Simulation summary

With PBE+D3(BJ), we obtain for Ga4PAs3 (Pm) a volume of 22.7 Å^3/atom.
With DFT (r2SCAN), we obtain for Ba2PbHfO6 (P4/mmm) (remark: doubtful) a hole effective mass (harmonic mean over directions) of 1.481 m0.
Calculations on MnCoPtNi (Pmmm) with PET-OMat-S (machine-learned potential) (remark: without LO-TO splitting) yield a top zone-centre optical mode of 243 cm-1.
Calculations on LaIr3 (R-3m) (at 16 gigapascals) with DFT (r2SCAN) yield a volume of 17.4 Å^3/atom.
When unstrained Ni (fcc, Fm-3m) is measured, the saturation moment per atom is 0.6 μB. With PW91, we obtain for hexagonal close-packed Ni (under biaxial strain of -2.4% in the (11-20) plane) a magnetization M of 0.65 μB/atom.
Calculations on Ba2SnTiO6 (P4mm) with DFT (PBE) yield a volume of 14.1 Å^3/atom.
With PBE+D3, we obtain for CdSn3O4 (Pmm2) a volume of 18.6 Å^3/atom.
With MACE-MPA-0 (machine-learned potential), we obtain for Cu6InSn (P4/mmm) a lowest optical-branch frequency at the BZ center (negative for an imaginary mode) of 81.94 cm-1.